At the PET-MAD-S 1.6 (machine-learned potential) level, Cs4PdPtH4 (Cmmm) shows a V/N of 26.2 Å³ per atom. At the HSE06+BSE level, NaLiSeO4 (I-4) shows an E_b (lowest direct exciton) of 3.007 eV, an E_X (lowest bright state) of 4.857 eV and an index of refraction n at a wavelength of 589 nm accounting for electron-hole attraction of 1.621. According to SevenNet-l3i5 (machine-learned potential), MgFePt₂ (P4/mmm, no. 123) (remark: doubtful: it relaxed to a cell whose proportions differ from the given one's by over 8%) has a second-order elastic constant C44 of 65.73 GPa, a ν_VRH of 0.372, an isotropic aggregate V_P of 4.587 km s⁻¹, a speed of sound (shear waves, polycrystal) of 2.068 km s⁻¹ and a Debye temperature (elastic) of 285.6 K. According to SevenNet-0 (machine-learned potential), PbZrO₃ (Cm, no. 8) has an enthalpy of formation of -2.46 eV atom⁻¹. According to PET-MAD-S 1.6+D3(BJ) (machine-learned potential), LiLuOS (P4/nmm, no. 129) has a K_0 of 77 GPa. According to DFT-r2SCAN, Ca₂NiPd (Fm3̄m, no. 225) (on the lattice of Ca2PtPd) (remark: doubtful) has a Fermi-surface average of v_F of 4.412 10⁵ m/s and a maximum local spin moment of 0.000 Bohr magnetons. According to SevenNet-l3i5+D3(BJ) (machine-learned potential), Si₃GeS₄Se₄ (Imm2, no. 44) (remark: doubtful: it relaxed to a cell whose proportions differ from the given one's by over 8%) has a K_0 of 17 GPa. At the DFT-PBEsol level, CaMg2P2 (P-3m1) (-3.6% uniaxial strain along [0001], other dimensions held) (remark: without LO-TO splitting) shows a highest Γ-point phonon frequency of 335 cm⁻¹. At the DFT-HSE06 level, Mg5PdAl (P4/mmm) (on the lattice of Mg5PdIn) shows a density of states within about 0.2 eV of the Fermi energy of 0.287 states/eV per atom. According to SevenNet-l3i5 (machine-learned potential), Y2TiNiCu2Al3 (Amm2) has an enthalpy of formation of -0.48 eV atom⁻¹. According to PET-MAD-S 1.6 (machine-learned potential), HfNb₂C₂ (R3̄m, no. 166) has a lowest zone-center optical phonon frequency (negative if imaginary) of 97.79 cm⁻¹. According to DFT-r2SCAN, K₂LiYI₆ (R3, no. 146) has a crystal density of 3.767 g cm⁻³, an average nearest-neighbor distance of 3.107 Å, a lattice constant a of 8.317 Å, a c-axis length of 20.66 Å and a mean Li-site bond distance (CN = 6) of 3.051 Å. According to rSCAN, LiInS2 (P3m1) (remark: doubtful: it includes the strain energy of another functional's geometry) has an enthalpy of formation of -1.09 eV atom⁻¹. At the DFT-HSE06 level, K₂LiI₂Br (Immm, no. 71) shows a calculated minimum vertical band gap of 5.091 eV. According to PBE0, InGaAlBAs₄ (I4̄, no. 82) has a calculated electronic band gap of 2.25 eV. According to r2SCAN+SOC, Sn6Se2Te3S (C2) (remark: doubtful: the cells may differ in a second way, such as a distortion that only some of them made, so their differences needn't come from the stated change) has a V/N of 30.2 Å³ per atom.